We ran RPBE//rev-vdW-DF2 on an adlayer of Me-amd on Al-terminated θ-CuAl2(001) (1.46 nm² cell, Me-amd: N,N'-dimethylacetamidinate) (remark: not checked against measurements) and found that its average formation energy ΔE$_{form}$ per adsorbed species at 0.7 adsorbates/nm², with gaseous CH$_4$, NH$_3$ and H$_2$ as references is 4.07 eV, its average formation energy ΔE$_{form}$ per adsorbed species at 1.4 adsorbates/nm², with gaseous CH$_4$, NH$_3$ and H$_2$ as references is 4.35 eV, its average formation energy ΔE$_{form}$ per adsorbed species at 2.1 adsorbates/nm², with gaseous CH$_4$, NH$_3$ and H$_2$ as references is 4.28 eV, its average formation energy ΔE$_{form}$ per adsorbed species at 2.7 adsorbates/nm², with gaseous CH$_4$, NH$_3$ and H$_2$ as references is 4.41 eV and its average formation energy ΔE$_{form}$ per adsorbed species at 3.4 adsorbates/nm², with gaseous CH$_4$, NH$_3$ and H$_2$ as references is 4.97 eV.

When CH$_2$CHCHCH adsorbed on the Mo(110) surface is calculated with rev-vdW-DF2 (remark: this method missed its lab check), the ΔE$_{form}$ (ref. CH$_4$(g) and H$_2$(g)) is 2.15 eV.